[DFT-PBEsol] BaRhNiGa2 [I-4m2] (remark: without LO-TO splitting): highest zone-center phonon frequency = 263 cm-1
[hybrid DFT (HSE06)] Pd5AgSi [P4/mmm] (remark: without LO-TO splitting): highest zone-center phonon frequency = 351 cm-1